Simulation summary

crystal  case  functional  remark  ΔE relative to the polar phase [meV per 8-atom cell]
ML TiOCl2 (structure type: NbOI2)  in a form that is antipolar, with alternate rows of cells reversed, on the polar form's lattice  PBEsol  not checked against measurements  0.8
NbOClI monolayer, NbOI2 structure type, alternately Cl- and I-bridged, dimerized across Cl  in a form with no polar shift, on the polar form's lattice  LDA  not checked against measurements; it has no polar well  0.0